La₂MoO₆ [No. 14] / DFT (r2SCAN) / elastic tensor component C44: 53.4 GPa / elastic tensor component C55: 33.9 GPa / elastic tensor component C66: 44.9 GPa / elastic tensor component C15: -4.0 GPa / elastic tensor component C25: -3.9 GPa / elastic tensor component C35: 3.9 GPa
Nb₃SIBr₃Cl₃ [No. 156] / r2SCAN+rVV10 / d_NN(Nb–S): 2.40 Å / d_NN(Nb–Cl): 2.42 Å / d_NN(Nb–Br): 2.70 Å / d_NN(Nb–I): 2.97 Å